Computed values

Eu<sub>2</sub>Hf<sub>2</sub>O<sub>7</sub> pyrochlore, F<sub>O</sub> defect (next to 4 Eu), 1 out of 28
functional: HSE
net magnetic moment of the simulation cell (spin only): 49 μB
highest spin moment of any atom: 6.138 μB

neptunium silicide (NpSi<sub>3</sub>) (space group P4/mmm, No. 123), V<sub>Si</sub><sup>0</sup> defect (site 2 of 2), 32-atom simulation cell
functional: DFT-LDA
remark: doubtful
net magnetic moment of the simulation cell (spin only): 1.557 μB

calcium scandium molybdenum oxide (CaSc<sub>2</sub>MoO<sub>6</sub>) (space group R3, No. 146), Cl<sub>O</sub> defect (4-fold site), 1 out of 24
functional: r2SCAN+rVV10
net magnetic moment of the simulation cell (spin only): 9 μB
highest spin moment of any atom: 1.817 μB

InSb<sub>2</sub>Se<sub>3</sub> (space group P-3m1, No. 164), V<sub>Sb</sub><sup>0</sup> defect (3-fold site), 48-atom simulation cell
functional: DFT-LDA
remark: doubtful
net magnetic moment of the simulation cell (spin only): 1 μB